DFT results

Ac2 Ce1 Ni1 O6 (space group #12) | r²SCAN+U | Ce 5d electron count per atom (filled states) 1.4 | centroid of the occupied Ce 5d PDOS (E_VBM = 0) -3.21 eV | Ce 4f electron count per atom (filled states) 0.9 | centroid of the occupied Ce 4f PDOS (E_VBM = 0) -1.72 eV | Ni 3d electron count per atom (filled states) 8.2 | centroid of the occupied Ni 3d PDOS (E_VBM = 0) -2.73 eV
Ag1 As2 Ba2 Cu1 (space group #187) | r²SCAN+rVV10 | volume 26.1 Å³ per atom